Computed values

## F-terminated Si(100)-(2×1) (one F per dimer atom), etch step (*Si)2(*SiF)SiF + NF3(g) → (*Si)(*SiF)SiF2 + *Si(NF2) (NF3 breaking the Si-Si back bond), in-plane cell area of 1.18 nm²
r2SCAN+rVV10 results
remark: other bonds change too
interatomic distance between the newly bonded Si and F atoms in the product: 1.60 angstrom
interatomic distance between the newly bonded Si and N atoms in the product: 1.91 angstrom